Calculated properties

Ga3AlP4 in P-43m, Na on Ga's site, an ordered alloy by DD-RSH-CAM → nearest-neighbour Na–Ga distance, charge state +4 2.52 Å, off-centre displacement of the Na atom at charge +4 2.42 Å, nearest-neighbour Na–P distance, charge state 0 2.61 Å, off-centre displacement of the Na atom at charge 0 0.29 Å, nearest-neighbour Na–P distance, charge state -1 2.57 Å, off-centre displacement of the Na atom at charge -1 0.26 Å